MgAu5Ag2 (space group C2/m), neutral silver antisite on the magnesium site, 32-atom cell, chemical potentials of the pure elements by r2SCAN+SOC (remark: doubtful: it includes the strain energy of another functional's geometry) -> formation enthalpy 1.46 eV
Cs2TcBr6(111) surface (space group Fm-3m), d_slab = 12.1 Å by DFT-PBEsol -> surface energy σ 0.08 J m-2
SrTe2 (space group Pnma) by DFT-PBEsol -> calculated maximum gap around the Fermi energy 0.617 eV, calculated gap between the highest occupied and lowest unoccupied levels 0.617 eV
HfTi2O (space group Cmmm) by HSEsol+SOC -> electronic DOS in a window of about ±0.2 eV centered on the Fermi energy 0.370 states/eV per atom, mean Fermi speed 4.335 10⁵ m/s
Zr5In3, slab model of the (110) surface, ~8 Å thick ({101} of the parent tetragonal lattice), outermost In replaced by Ga by DFT-PBEsol -> work function Φ 4.05 eV
Hf4GaSnN2 (space group P-6m2), neutral interstitial oxygen atom, 32-site supercell by DFT-PBEsol -> electronic DOS in a window of about ±0.4 eV centered on the Fermi energy 0.337 states/eV per atom
Pt2CuAl (space group P4/mmm), antimony-on-copper substitution, 1/8 substitution by optB88-vdW -> electronic DOS in a window of about ±0.4 eV centered on the Fermi energy 0.281 states/eV per atom
Li2SrAsH (space group Cmcm) by DFT (r2SCAN) -> harmonic average of the effective mass of holes over crystal directions 0.404 m0, shear modulus (VRH average) 30.46 GPa, Young's modulus (Voigt–Reuss–Hill average) 72.59 GPa, polycrystalline Poisson's ratio ν (Hill average) 0.192, longitudinal wave speed cL in a polycrystal 4.842 km s⁻¹, shear sound speed (polycrystalline) 2.991 km s⁻¹